{"formula": "BeGeAs2", "sg": "P3m1", "case": "neutral H interstitial, 36-atom cell", "xc": "PBEsol", "D(E) averaged from about 0.4 eV below to about 0.4 eV above E_F [states/eV per atom]": 0.117}
{"formula": "In3GaP4", "sg": "Amm2", "xc": "PBEsol", "bulk modulus [GPa]": 70}
{"formula": "cubic CuTi2S4", "case": "Cl-for-S substitution, 6.25% Cl-doped", "xc": "PBE", "remark": "doubtful", "D(E) averaged from about 0.4 eV below to about 0.4 eV above E_F [states/eV per atom]": 0.533}
{"formula": "B1 aluminium nitride(110) slab", "case": "10.0 Å thin film", "xc": "PBE", "remark": "doubtful: it includes the strain energy of another functional's geometry", "γ_surf [J/m^2]": 3.18}
{"formula": "Ba3SnRu2O9", "sg": "P-3m1", "xc": "PBEsol", "density ρ [g/cm³]": 7.354, "mean nearest-neighbour (NN) spacing [Å]": 2.176, "lattice constant a [Å]": 5.715, "lattice parameter c [Å]": 7.000, "average distance between Sn and its 6 nearest neighbours [Å]": 2.061, "average distance between Ru and its 6 nearest neighbours [Å]": 2.001}
{"formula": "GeSi3", "sg": "Cm", "xc": "WC", "calculated bandgap [eV]": 0.43}
{"formula": "SnPtS2Se2", "sg": "Pm", "case": "ultrathin sheet, layer count 1", "xc": "LDA", "remark": "doubtful", "electron effective mass [m₀]": 0.48}
{"formula": "orthorhombic bismuth orthoniobate", "case": "Ge-for-Bi substitution, 1 in every 8 substituted", "xc": "r2SCAN", "M_tot per cell [μB]": 1, "largest local spin magnetic moment μ_spin [μB]": 0.121}
{"formula": "HfTaC2", "sg": "P4/mmm", "case": "N-for-C substitution (next to 2 Hf and 4 Ta), 12.5% N-doped", "xc": "PBEsol", "D(E) averaged from about 0.4 eV below to about 0.4 eV above E_F [states/eV per atom]": 0.259}
{"formula": "Sn4PbS3Te2(11-20) slab", "sg": "R3m", "case": "4.3 Å thin film", "xc": "PW91", "EA [eV]": 3.38}
{"formula": "Zr2SSe3", "sg": "Cm", "case": "ultrathin sheet, layer count 2", "xc": "LDA", "hole conductivity effective mass (directional harmonic mean) [m₀]": 0.165}
{"formula": "Bi4S4BrCl3", "sg": "Pm", "xc": "PBE+D3(BJ)", "average distance between Br and its 2 nearest neighbours [Å]": 3.042, "average distance between Cl and its 2 nearest neighbours [Å]": 2.917}